Within DFT (r2SCAN), zirconium(IV) silicate (No. 216) is found to have a density of 2.17 g/cc, a decomposition energy (negative if stable) of 227 meV/atom and an E_coh of 6.82 eV atom⁻¹. Experimentally, ZrSiO4 (zircon, I41/amd) has a density of 4.7 g/cm³ (mineral).
Dy30O43(SO2) (No. 2) (without spin polarization) was studied in DFT (r2SCAN), where its density equals 8.89 g/cc.